## N2H4 on Ir(211) at an initial Cp coverage of 1.6 nm⁻², A = 1.82 nm²
optB88-vdW//rev-vdW-DF2 results
remark: the same calculation in rev-vdW-DF2 missed its lab check on clean surfaces
adsorption energy ΔE_ads (exothermic negative): -1.57 eV